Calculations on interstitial Cl in cubic BAs (F-43m) (charge +1) with HSE06 (remark: from a small supercell, whose images affect the defect strongly) yield a minimum chlorine–boron separation r_min of 1.75 angstrom, a minimum chlorine–arsenic separation r_min of 2.08 angstrom, a Cl–B distance to the 2nd nearest B atom of 2.46 angstrom and a Cl–As distance to the 2nd nearest As atom of 2.48 angstrom.